optPBE-vdW gives sigma-Ta<sub>2</sub>Al an electronic DOS in a window of about ±0.4 eV centered on the Fermi energy of 0.640 states/eV per atom. DFT-PBEsol gives Sr<sub>7</sub>Bi<sub>3</sub>O<sub>2</sub> (I4/mmm) (remark: without LO-TO splitting) a maximum zone-center phonon frequency (no LO-TO splitting) of 280 cm⁻¹. LAK gives C<sub>7</sub>H<sub>8</sub>N<sub>4</sub>Te (P2<sub>1</sub>) (-3% biaxial (010) strain at constant perpendicular cell length) a theoretical minimum direct energy gap of 1.849 eV. HSE06+BSE gives CdClI (P2<sub>1</sub>/m) a BSE refractive index at 589 nm of 2.275.